compound & space group & case & method & remark & result \\
\hline
reaction Ru(cod)(CO)3(g) + 8 HCOOH(g) → Ru(s) + 19 CO(g) + 14 H2(g) & - & cod: 1,5-cyclooctadiene & RPBE//rev-vdW-DF2 & this method missed its lab check, putting depositions too far uphill & reaction energy from total electronic energies 19.12 eV; Gibbs free energy of reaction at 200 °C and 1 bar partial pressure of each gas -0.79 eV; Gibbs free energy of reaction at 300 °C and 1 bar partial pressure of each gas -4.14 eV; Gibbs free energy of reaction at 400 °C and 1 bar partial pressure of each gas -7.51 eV \\
monolayer WS$_2$ sandwiched between two MoS$_2$ monolayers in AbA BcB CbC registry (lettered from the bottom) & - & registry given bottom first, anions in caps, strained to a shared lattice constant a & HSE06-D3(BJ) on r2SCAN+rVV10 geometries & not checked against measurements & out-of-plane potential difference (top minus bottom, in vacuum) -49.3 mV; out-of-plane 2D polarisation (positive upwards) -0.437 pC/m \\
SiCl$_4$ adsorption complex on clean Co(0001) & - & non-dissociative adsorption, θ = 1.19 nm⁻² & rev-vdW-DF2 & the same calculation in r2SCAN+rVV10 missed its lab check; at best metastable, as a reacted form is lower in r2SCAN+rVV10 & E$_{ads}$ (negative for stable adsorption) -0.42 eV \\
VSi$_2$ (vanadium silicide) & P6$_2$22, hexagonal & P substituting for Si & r2SCAN & - & ΔV$_{rel}$, 243-site supercell -1.2 Å^3; separation between the defect atom and its nearest V neighbour 2.44 angstrom; Bader charge on the P point-defect atom -1.11 e \\
near-interface C dangling bond (three C–Si back bonds) in Al$_2$O$_3$/4H-SiC(0001) after F addition & - & 1.0 Å deep in 4H-SiC, interface 2, C-face (000$\bar{1}$) 4H-SiC/Al$_2$O$_3$ & r2SCAN & one site in one model; the site was built around H, so may be tight; a lower structure may be missing; not checked against measurements & binding energy (positive if bound) relative to interstitial F 4.8 Å into the 4H-SiC (Fermi level at the VBM of 4H-SiC) 4.37 eV \\
gas-phase dissociative ionization e⁻ + HfF(NMe2) → HfF + NMe2⁺ + 2 e⁻ & - & - & PBE0-D3(BJ)//ωB97X-D3(BJ) & not checked against measurements; a ground state's spin is unsure; the ion is taken intact, though it has a lower isomer & E$_{th}$ (thermochemical, 0 K) 12.51 eV \\
SiCl$_2$F(ads) on Si-terminated TiSi$_2$(111), C54 phase & - & - & rev-vdW-DF2 & this method missed its lab check & reaction energy of formation from gaseous HF, SiH$_4$, HCl and H$_2$ -3.61 eV \\
a free-standing (001) film of 6 cation layers cut from polar orthorhombic (Pca21) Hf0.5Zr0.5O2 & - & polar axis c, Hf and Zr in alternate planes, with 4 H2O taken up on each face and 1 × (H⁺ taken off on the positive face and H⁺ added on the negative face) per 26 Å² cell & r2SCAN+rVV10 & not checked against measurements; some molecules are loosely bound and turn easily; sensitive to the arrangement of H & E$_{vac}$ at the face with positive polarisation charge referenced to E$_{vac}$ at the face with negative polarisation charge -0.17 eV \\
interstitial O near the interface of SiO2 on Si(001) under 1.5% biaxial compression & - & 0.1 Å into the Si from interface 1, bonded to 2 Si at charge 0, bonded to 2 Si at charge -2 & TASK & one site in one model; one charge is only metastable; the same calculation in HSE06 missed its lab check & (0/-2) charge transition level above the Si VBM 2.17 eV \\
gas-phase dissociative ionization e⁻ + AlH(iBu) → AlH + iBu⁺ (rearranged) + 2 e⁻ & - & - & r2SCAN-D4//ωB97X-D3(BJ) & not checked against measurements & E$_{th}$ (thermochemical, 0 K) 8.39 eV \\
CoPtO2 & R-3m & - & RPBE + Boltzmann transport with electron-phonon scattering & the same calculation in r2SCAN missed its lab check on Hall coefficients for a constant mean free path; so anisotropic that a polycrystal's value can lie far from the mean; may not be converged; the functionals disagree on the Hall coefficient's sign & ordinary R$_H$ at 295 K (H ∥ a, low-field limit, negative if electron-like) 11.7 ×10⁻¹⁰ m³/C; weak-field ordinary Hall constant at 295 K for a c-axis field (positive if hole-like) -1.09 ×10⁻¹⁰ m³/C; orientation-averaged normal Hall coefficient at 295 K (low field, negative for n-type conduction) 7.42 ×10⁻¹⁰ m³/C \\
2H-WSe$_2$ & - & Cd substituting for W, best-case growth conditions for incorporation, μ_Cd = -1.45 eV and μ_W = -1.83 eV with the elemental standard states as zero & r2SCAN+rVV10 with HSE06 band edges & an unsure finite-size correction; not checked against measurements & defect formation energy at the valence band maximum (q = -4) 9.27 eV \\
Os-Al compound Os$_2$Al$_3$ & I4/mmm, tetragonal & native Os interstitial & PBEsol & not checked against measurements; its lowest form is Os on Al's site plus Al interstitial; uses lower magnetic states in which it wasn't relaxed & effective defect formation energy in the stoichiometric compound at 300 °C 6.37 eV; binding energy (Os on Al's site and Al interstitial, isolated defects minus complex) 0.12 eV \\
SiH3CH3 adsorbed on Sc/Si-terminated ScSi(010) (axes c < a < b) & - & - & RPBE//rev-vdW-DF2 & the same calculation in rev-vdW-DF2 missed its lab check on binding energies & harmonic free energy of adsorption at 10 Pa and 200 °C 0.65 eV; harmonic free energy of adsorption at 10 Pa and 300 °C 0.89 eV; harmonic free energy of adsorption at 10 Pa and 400 °C 1.12 eV \\
reaction Ir(C2H4)2(acac)* → Ir(C2H4)(acac)* + C2H4* on Ir(211) & - & acac: acetylacetonate & rev-vdW-DF2 & this method puts whole depositions too far uphill & Δ$_r$E for separately adsorbed species -2.37 eV \\
rutile-type TiO$_2$ with 2 substitutional Sc on the Ti sublattice and 2 interstitial Li per 8-formula-unit cell & - & most stable of the configurations tested, unstressed C2 structure, axes as in ideal rutile with a ≤ b & LDA & not checked against measurements; undoped rutile TiO2 comes out much too soft; includes local shifts around the defects & mean Ti polar displacement ⟨u$_a$⟩ 0.000 angstrom; mean Ti polar displacement ⟨u$_b$⟩ 0.000 angstrom; average polar displacement of Ti along c 0.037 angstrom \\
4H-SiC & P63mc & Cu on Si's site, 4H polytype, charge 0, spin 3/2, on the hexagonal site of Si, about C3v symmetry & PBEsol on HSE06 geometries & - & N↑ − N↓ summed over all C atoms 2.08 electrons; N↑ − N↓ summed over all Cu atoms 0.65 electrons; N↑ − N↓ summed over all Si atoms 0.27 electrons \\
InGaZnO$_4$ (amorphous) & - & Ga atom (bonded to 4 O; 3.99 Å from the defect) (the higher in coupling of 2 such) at an O vacancy (charge 0; the missing O was bonded to 1 In, 1 Ga and 2 Zn; nearest metals Ga at 1.8 Å, In at 2.3 Å, Zn at 2.5 Å, Zn at 2.5 Å and Zn at 3.2 Å) & r2SCAN & such values missed their lab check; a learned potential made the glass & NQCC C_Q for Ga-71 18.6 MHz; quadrupole asymmetry parameter η 0.32 \\
SiH$_3$SiH$_2$SiH$_2$ adsorbed on the Si-terminated TaSi$_2$(10$\bar{1}$2) surface & - & - & RPBE//rev-vdW-DF2 & the same calculation in rev-vdW-DF2 missed its lab check; some starts fell apart, so it may be short-lived & energy of formation from SiH$_4$(g) and H$_2$(g) -0.37 eV \\
a-In–Ga–Zn–O with cation ratio In:Ga:Zn = 4:2:3 & - & O atom (bonded to 2 In, 1 Ga and 1 Zn; 2.67 Å from the defect) at interstitial H (charge -1; as H on metal; nearest metals In at 1.8 Å, In at 2.2 Å, Zn at 2.4 Å, In at 2.5 Å and In at 3.1 Å) & LAK on r2SCAN geometries & such values missed their lab check; a learned potential made the glass; usually not the lowest form at this charge & nuclear quadrupole coupling constant C_Q of ¹⁷O -2.58 MHz \\
Ru substituting for Ni at the Σ5 (310)[001] symmetric tilt grain boundary in CsCl-type NiAl & - & substituting on the most compressed Ni site, one solute atom per 0.78 nm² & r2SCAN & not checked against measurements & impurity segregation energy with respect to a substitutional lattice site in bulk NiAl (negative if bound) 0.02 eV \\
NiGe$_2$ (nickel germanide) & Cmce, orthorhombic & r²SCAN geometry, cell setting with c < b < a & LAK & - & ballistic-limit conductance per cross-sectional area, current crossing the (001) plane 0.610 ×10¹⁵ S/m²; ballistic-limit conductance per cross-sectional area, current crossing the (100) plane 0.399 ×10¹⁵ S/m²; ballistic-limit conductance per cross-sectional area, current crossing the (010) plane 0.614 ×10¹⁵ S/m²; ballistic-limit conductance per cross-sectional area, current crossing the (110) plane 0.601 ×10¹⁵ S/m²; ballistic-limit conductance per cross-sectional area, current crossing the (101) plane 0.604 ×10¹⁵ S/m²; ballistic-limit conductance per cross-sectional area, current crossing the (011) plane 0.645 ×10¹⁵ S/m² \\
an isolated pair of neutral Ne and Xe atoms & - & lowest electronic state found, head-on collision, by centre-of-mass energy & scalar-relativistic r2SCAN & this method missed its lab check on noble gases' repulsion below 80 eV & minimum interatomic separation R$_{min}$ in a collision at 1000 eV 0.508 angstrom; minimum interatomic separation R$_{min}$ in a collision at 3000 eV 0.3376 angstrom \\
organosilicate glass (SiCOH) with CH2 as a quarter of its bridges (modelled as Si32C16O48H32) & - & reaction Si-O + NH3 → Si-NH2 + H-O of one molecule with one Si-O bond, at one 1.62 Å bond picked for a low product, with the attacked Si bonded to 4 O, and the leaving O to 2 Si at an angle of 131° to the bond & PBE0-D3(BJ) on r2SCAN+rVV10 geometries & not checked against measurements; the glass is a bond-switching model & insertion energy of the intact molecule from the gas phase to a site beside the bond in the empty glass -0.47 eV \\